First-principles data

orthorhombic LaBCO, +3% biaxial strain parallel to (001), zero out-of-plane strain
functional: PBE
remark: doubtful
DOS near EF (about ±0.4 eV): 0.423 states/eV per atom

pentatitanium trisilicide (Ti5Si3) (P63/mcm)
functional: PBEsol
remark: doubtful: the average over energy may be far from the value at the Fermi level itself, and can even change the other way
DOS near EF (about ±0.4 eV): 0.692 states/eV per atom